DFT results

Crystal, Space group, System, Functional, Remark, Result
Pt3S2Se4, P3m1, "Br substituting for S (site 2 of 2), 1 in 8", PBE+D3(BJ), -, lattice constant a 3.717 Å; lattice constant c 14.49 Å; mean distance from the doped site to its 3 nearest neighbours 2.641 Å; change in volume per atom 2.072 %
Ga4GeS8, C2/m, -, PBE+D3(BJ), doubtful: it includes the strain energy of another functional's geometry, energy of formation -0.59 eV per atom